Calculated properties

revPBE run on As1 In2 Sb1 [#115] finished: volume per atom = 33.8 Å³/atom
PBEsol run on Al5 Co1 Ni2 Ru1 [#25], under an applied pressure of 4 GPa finished: volume per atom = 14.3 Å³/atom